DFT results

r²SCAN molecular dynamics gives the recoil ejection of F from the surface of Si(111), with one H on each top Si atom, then modified (added HF: 0.9 per nm²) (kick along the outward normal to the F atom, which has 1 F-Si bond to the surface and is outermost, 1.15 nm² cell at 0 K) (remark: not checked against measurements) an estimated outward translational energy of the desorbed F atom after a recoil of 6.616 eV of 0.11 eV and an estimated outward translational energy of the desorbed F atom after a recoil of 8.462 eV of 2.24 eV.
LDA gives KTaO$_{3}$ in its perovskite form (biaxially strained (001) film, ε = +2%, Amm2 structure, pseudocubic axes a$_{pc}$ ≤ b$_{pc}$) (remark: not checked against measurements; the cell is polar, so this may be a frozen ferroelectric's response; the soft mode is very sensitive to the pseudopotentials) an ionic dipole moment per unit volume from formal charges of 18.1 μC/cm2.
r²SCAN on r²SCAN+rVV10 geometries gives a surface Al atom (bonded to 4 N, and to Al of the adsorbate; 1.0 Å below the adsorbate-free surface's top heavy atom) beside reacted AlMe2Cl (split into CH3AlCl (on Al and N) and CH3 (on Al)) on clean AlN(10$\bar{1}$0) (adsorbate coverage of 1.08 per nm²) (remark: other products may be lower) a ground-state Bader charge of Al of 2.39 e and a q$_{Bader}$(Al) with the core hole (hole charge included) of 2.67 e.
HSE06 gives a H interstitial defect paired with N on the O site in monoclinic HfO$_{2}$ (3-fold Hf-coordinated O site, mean distance 2.08 Å, total magnetic moment 1 μB for q = +3 and 0 μB for q = +2, metastable configuration for q = +2) (remark: one charge is never the lowest (negative U); it has rearranged away from the named sites; the pair isn't bound at some charges; such values missed their lab check) a reorganization energy in charge state +3, from the optimized geometry of charge state +2 of 1.72 eV, a Huang-Rhys parameter for charge state +3, from the relaxed geometry of charge state +2 of 67, an effective phonon energy ħΩ in charge state +3, along the +3/+2 configuration coordinate of 23 meV, a reorganization energy in charge state +2, from the optimized geometry of charge state +3 of 1.32 eV, a Huang-Rhys parameter for charge state +2, from the relaxed geometry of charge state +3 of 47 and an effective phonon energy ħΩ in charge state +2, along the +3/+2 configuration coordinate of 24 meV.
CCSD(T)//ωB97X-D3(BJ) gives CrO$_{2}$⁺ formation from gas-phase CrO$_{3}$ (e⁻ + CrO$_{3}$ → CrO$_{2}$⁺ + O + 2e⁻) (remark: not checked against measurements; some of this molecule's thresholds have a large triples correction) a thermodynamic energy threshold E$_{thr}$ at 0 K of 14.26 eV.
PBEsol + Landauer transport gives interstitial C at the asymmetric 53° grain boundary (12 -10 -2 3)/(-4 -6 10 13) in hcp Ru (MLFF-screened site, rank 50 out of 123 counting from the most stable, areal solute concentration 0.77 atoms/nm²) (remark: the same calculation in r2SCAN missed its lab check on pure metals' clean boundaries) a solute contribution to the specific grain boundary resistance of 0.021 fΩ m², a resistance-area product of 0.809 fΩ m², a mean backscattering probability for electrons from the (12 -10 -2 3) grain of 52.5 %, a mean backscattering probability for electrons from the (-4 -6 10 13) grain of 59.6 % and a ballistic Landauer conductance per unit area of 0.6934 ×10¹⁵ S/m².
HSE06 + transition-state theory with a kT/h prefactor gives a Si dangling bond (backed by three Si, a model of the Pb1 centre) near the interface of SiO2 on Si(001) (model 3) (1.0 Å into the Si from interface 1, total charge +1, reaction: Si-H → bare Si + H in a nearby bond) (remark: one path at one site in one model; this method missed its lab check) a base-10 logarithm of the reverse rate constant (s⁻¹) including zero-point energy at 125 °C of 7.1 and a base-10 logarithm of the reverse rate constant (s⁻¹) including zero-point energy at 400 °C of 9.7.
r²SCAN ΔSCF on HSE06 geometries predicts that a Si atom (bonded to 3 C at 1.91 to 2.07 Å; 0.0 Å from the defect's centre; 0.6 Å into the 4H-SiC from the interface) at a Si dangling bond (backed by three C) (charge -1; 0.6 Å into the 4H-SiC from the interface) in a stack of SiO$_{2}$/4H-SiC(11$\bar{2}$0) stack (remark: atoms' shifts narrowly missed their lab check; one small model of the interface; the frozen core made Si's shifts 12% too large in test molecules) has a Si 2p BE shift (reference: mean peak position inside defect-free 4H-SiC) of -2.34 eV.